{"compound": "Ga4Cu7Au3", "space_group": "P-1", "system": "V_Cu⁰ center (next to 1 Au, 6 Cu and 4 Ga), 28-atom cell, from the pure elements", "method": "hybrid DFT (HSE06)", "remark": "doubtful: it includes the strain energy of another functional's geometry", "formation enthalpy [eV]": 0.24}
{"compound": "MoNb4S10", "space_group": "R3m", "system": "V_Nb⁰ center (site 4 of 4), 45-atom cell, from the pure elements", "method": "rev-vdW-DF2", "remark": "doubtful: it includes the strain energy of another functional's geometry", "formation enthalpy [eV]": 5.63}
{"compound": "NbZr3HfN5", "space_group": "R3m", "system": "V_N⁰ center (site 4 of 5), 30-atom cell, from the pure elements", "method": "hybrid DFT (HSE06)", "remark": "doubtful: it includes the strain energy of another functional's geometry", "formation enthalpy [eV]": 3.19}
{"compound": "W2Nb2S7Te", "space_group": "P3m1", "system": "O_i⁰ center, 36-atom cell, from the pure elements", "method": "HSE06+D3(BJ)", "remark": "doubtful: it includes the strain energy of another functional's geometry", "formation enthalpy [eV]": -2.28}
{"compound": "KCr3O8", "space_group": "P-1", "system": "neutral Cr vacancy (6-fold site), 36-atom cell, from the pure elements", "method": "DFT (PBEsol)", "remark": "doubtful: it relaxed to a cell whose proportions differ from the given one's by over 8%", "formation enthalpy [eV]": 6.66}
{"compound": "La3AlO", "space_group": "Pm-3m", "system": "neutral Al vacancy, 40-atom cell, from the pure elements", "method": "BEEF-vdW", "formation enthalpy [eV]": 2.77}
{"compound": "Ag5F3Br2", "space_group": "C2/m", "system": "neutral Ag interstitial, 30-atom cell, from the pure elements", "method": "DFT (LDA)", "remark": "doubtful: it includes the strain energy of another functional's geometry", "formation enthalpy [eV]": 0.25}
{"compound": "AlAuHf", "space_group": "F-43m", "system": "Au_Al⁰ center, 48-atom cell, from the pure elements", "method": "AM05", "remark": "doubtful: it includes the strain energy of another functional's geometry", "formation enthalpy [eV]": 1.17}
{"compound": "Si3CSn2", "space_group": "Cm", "system": "V_C⁰ center, 36-atom cell, from the pure elements", "method": "PET-OMat-S (machine-learned potential)", "formation enthalpy [eV]": 0.17}
{"compound": "Ba4P2S", "space_group": "I41/amd", "system": "P_i⁰ center, 28-atom cell, from the pure elements", "method": "r²SCAN+D3(BJ)", "remark": "doubtful", "formation enthalpy [eV]": 0.24}
{"compound": "Ir6TaZr", "space_group": "P4/mmm", "system": "V_Ta⁰ center, 32-atom cell, from the pure elements", "method": "MACE-MPA-0 (machine-learned potential)", "formation enthalpy [eV]": 5.16}
{"compound": "Be2MgP2", "space_group": "P-3m1", "system": "V_Be⁰ center, 45-atom cell, from the pure elements", "method": "DFT (LDA)", "formation enthalpy [eV]": 1.85}
{"compound": "Zn5S2SeTe2", "space_group": "R3m", "system": "V_S⁰ center (site 2 of 2), 40-atom cell, from the pure elements", "method": "hybrid DFT (HSE06)", "remark": "doubtful: it includes the strain energy of another functional's geometry", "formation enthalpy [eV]": 3.87}
{"compound": "Al3Ir2Ca2", "space_group": "C2/m", "system": "Ca_Al⁰ center (next to 2 Al and 4 Ir), 28-atom cell, from the pure elements", "method": "DFT (r2SCAN)", "formation enthalpy [eV]": 2.27}
{"compound": "TaNbSi2P2", "space_group": "P4mm", "system": "neutral Ta vacancy, 24-atom cell, from the pure elements", "method": "DFT (PBEsol)", "formation enthalpy [eV]": 4.36}
{"compound": "In2Pd", "space_group": "I4/mcm", "system": "V_Pd⁰ center, 24-atom cell, Pd-rich", "method": "DFT (PBEsol)", "formation enthalpy [eV]": 1.64}
{"compound": "Ag4Br3I", "space_group": "I-42m", "system": "V_I⁰ center, 32-atom cell, from the pure elements", "method": "PET-OMat-S (machine-learned potential)", "remark": "doubtful: the cell, or its vacuum, may be too small for this result", "formation enthalpy [eV]": 2.05}
{"compound": "Co6FeP4", "space_group": "P-6m2", "system": "V_Co⁰ center (4-fold site), 33-atom cell, from the pure elements", "method": "mBEEF", "remark": "not the ground state; doubtful: it includes the strain energy of another functional's geometry", "formation enthalpy [eV]": 1.18}
{"compound": "ZrNbCAs", "space_group": "P-3m1", "system": "neutral As-on-C antisite (next to 6 Zr), 32-atom cell, from the pure elements", "method": "MACE-MPA-0 (machine-learned potential)", "formation enthalpy [eV]": 1.43}
{"compound": "Si2C3", "space_group": "Cm", "system": "V_Si⁰ center (site 4 of 4), 50-atom cell, Si-rich", "method": "rVV10", "remark": "doubtful: it includes the strain energy of another functional's geometry", "formation enthalpy [eV]": 4.72}
{"compound": "Ti3Ta5C8", "space_group": "C222", "system": "V_C⁰ center (site 3 of 3), 32-atom cell, from the pure elements", "method": "r²SCAN+SOC", "remark": "doubtful: it includes the strain energy of another functional's geometry", "formation enthalpy [eV]": 0.89}
{"compound": "TiCo2NiSi5", "space_group": "P3m1", "system": "neutral Si vacancy (site 5 of 5), 36-atom cell, from the pure elements", "method": "DFT (PBEsol)", "formation enthalpy [eV]": 3.03}
{"compound": "Al2Mo5Ti", "space_group": "R-3m", "system": "V_Al⁰ center, 32-atom cell, from the pure elements", "method": "DFT (r2SCAN)", "remark": "doubtful", "formation enthalpy [eV]": 0.59}
{"compound": "ZnCu4Hf", "space_group": "F-43m", "system": "V_Hf⁰ center, 24-atom cell, from the pure elements", "method": "hybrid DFT (HSE06)", "remark": "doubtful: it includes the strain energy of another functional's geometry", "formation enthalpy [eV]": 2.37}
{"compound": "CdGeTeO6", "space_group": "P312", "system": "V_O⁰ center, 27-atom cell, from the pure elements", "method": "LAK", "remark": "doubtful: it includes the strain energy of another functional's geometry", "formation enthalpy [eV]": 3.28}
{"compound": "LaPt3Al2", "space_group": "Cmcm", "system": "neutral La interstitial, 24-atom cell, from the pure elements", "method": "DFT (PBEsol)", "formation enthalpy [eV]": 1.78}
{"compound": "TaNb2Mo2Si10", "space_group": "Fmmm", "system": "neutral Nb-on-Mo antisite, 45-atom cell, from the pure elements", "method": "DFT (PBEsol)", "formation enthalpy [eV]": 0.03}
{"compound": "Al4GaIn3N8", "space_group": "P-4", "system": "Ga_In⁰ center (site 2 of 2), 32-atom cell, from the pure elements", "method": "BEEF-vdW", "remark": "doubtful: it includes the strain energy of another functional's geometry", "formation enthalpy [eV]": -1.29}
{"compound": "Sc8SiAs3Te4", "space_group": "R-3m", "system": "Si_Te⁰ center (site 2 of 2), 32-atom cell, from the pure elements", "method": "PET-OMat-S (machine-learned potential)", "formation enthalpy [eV]": 1.49}
{"compound": "ZnCa2O3", "space_group": "Immm", "system": "V_O⁰ center (site 2 of 2), 30-atom cell, from the pure elements", "method": "SevenNet-l3i5 (machine-learned potential)", "formation enthalpy [eV]": 5.08}
{"compound": "RhPdSrGe2", "space_group": "P4/nmm", "system": "V_Sr⁰ center, 30-atom cell, from the pure elements", "method": "SevenNet-l3i5 (machine-learned potential)", "formation enthalpy [eV]": 2.83}
{"compound": "CaAu10Cu2", "space_group": "P-1", "system": "neutral N interstitial, 26-atom cell, from the pure elements", "method": "DFT (r2SCAN)", "formation enthalpy [eV]": 2.34}